First-principles data

TiZr2N(11-20) [P63/mmc, #194], 7.9 Å film
functional: r2SCAN+D3(BJ)-ATM+SOC
vacuum work function: 3.07 eV

Ni2Cu2AgCa [Imm2, #44]
functional: r²SCAN
compression modulus: 116 GPa